Calculated properties

C2NbV2 [R-3m]
functional: PBEsol
volume: 10.9 Å³/atom

Ca4TiN4 [P-1]
functional: r2SCAN+rVV10
E_form: -1.41 eV/atom

GaGeNaS3Se [P1]
functional: PBEsol
longitudinal wave speed cL in a polycrystal: 3.442 km/s
transverse wave speed cT in a polycrystalline solid: 1.831 km/s
Debye temperature ΘD from the average sound velocity: 209.2 K

RhIr2Mg3 [P4/mmm]
functional: HSE06
remark: without LO-TO splitting
highest-frequency Γ mode without LO–TO splitting: 343 1/cm

CHfSeZr [R3m]
functional: PBEsol
D(E) averaged from about 0.2 eV below to about 0.2 eV above EF: 0.112 states/eV per atom
Hill shear modulus: 122.6 GPa
modulus of elasticity (Hill average): 296.8 GPa
second-order elastic constant C11: 311.6 GPa
second-order elastic constant C12: 80.68 GPa
second-order elastic constant C13: 107.1 GPa

Ge3Si [R3m]
functional: MACE-MPA-0 (machine-learned potential)
frequency of the lowest Γ-point optical mode (negative values denote imaginary frequencies): 58.41 1/cm

AsBrSe [R3m]
functional: HSE06+D3(BJ)
calculated bandgap energy: 1.54 eV

Zn4Se3Te [I-42m]
functional: PBEsol
bulk modulus: 61 GPa

Al3Ru2 [P-3m1], in the unit cell of Al3Ni2
functional: PBEsol
frequency of the lowest Γ-point optical mode (negative values denote imaginary frequencies): 179.9 1/cm

AsAuGe [P3m1]
functional: HSE06
bulk modulus: 92 GPa

F6PdRu [R-3], -0.5% (0001) biaxial strain
functional: r²SCAN
largest atomic spin magnetic moment: 1.398 μ_B
E(ε) − E(0): 0.079 meV per atom
mean in-plane stress σ∥ (positive = tensile): -0.228 GPa

MgY2In [Fm-3m]
functional: PET-OMAD-S (machine-learned potential)
bulk modulus: 50 GPa

AgTe2Y [P-3m1]
functional: PBEsol
remark: without LO-TO splitting
highest-frequency Γ mode without LO–TO splitting: 178 1/cm

Pb2S3SeZn2 [R-3m]
functional: PET-OMAD-S (machine-learned potential)
Hill shear modulus: 27.24 GPa
modulus of elasticity (Hill average): 72.21 GPa
second-order elastic constant C11: 92.24 GPa
second-order elastic constant C12: 55.39 GPa
second-order elastic constant C13: 51.84 GPa
second-order elastic constant C33: 121.3 GPa

Ga3AlPAs3 [Pmm2]
functional: r2SCAN+D4
remark: without LO-TO splitting
highest-frequency Γ mode without LO–TO splitting: 425 1/cm

CLi2N2 [R-3m]
functional: HSE06
calculated bandgap energy: 5.23 eV

Co2Ge2Si [P-3m1]
functional: LDA
remark: without LO-TO splitting
highest-frequency Γ mode without LO–TO splitting: 339 1/cm

Ni2PdPtSi2 [P4mm]
functional: r²SCAN
volume: 12.6 Å³/atom

Ir2RuW [Cmcm]
functional: HSE06
calculated bandgap energy: 0.00 eV

MgHgPb2P4 [I-4]
functional: HSE06
calculated bandgap energy: 0.32 eV

CHf2N2Nb2 [Imm2]
functional: r²SCAN
E_form: -1.19 eV/atom

CsRbI2 [P-6m2]
functional: PBEsol
ε∞ (isotropic average): 2.893
static refractive index n(0) averaged over directions: 1.701
birefringence (ne − no): 0.057

Ti2MnVPt4 [Cmmm]
functional: MS-B86bl
magnetic moment: 0.75 μB per atom

PtSe [R3m]
functional: HSE06
frequency of the lowest Γ-point optical mode (negative values denote imaginary frequencies): 80.96 1/cm

Cu2Li2S4Ti [I-42m]
functional: HISS
Debye temperature ΘD from the average sound velocity: 324.7 K

AgNb5 [Cmmm], uniaxial [100] strain of +1.5%
functional: PBEsol
frequency of the lowest Γ-point optical mode (negative values denote imaginary frequencies): 93.84 1/cm

F6InZn [R-3]
functional: HSE06
frequency of the lowest Γ-point optical mode (negative values denote imaginary frequencies): 47.79 1/cm

Al2MoNi [Cmmm]
functional: HISS
D(E) averaged from about 0.4 eV below to about 0.4 eV above EF: 0.279 states/eV per atom

AgAuPd2Sc2 [Amm2]
functional: PBEsol
D(E) averaged from about 0.2 eV below to about 0.2 eV above EF: 0.601 states/eV per atom

ErPtSb [F-43m]
functional: SOGGA11
E_form: -1.22 eV/atom

GaB2P3 [P3m1]
functional: r²SCAN
volume: 14.3 Å³/atom

AgGeSb [P63mc]
functional: r²SCAN
volume: 23.5 Å³/atom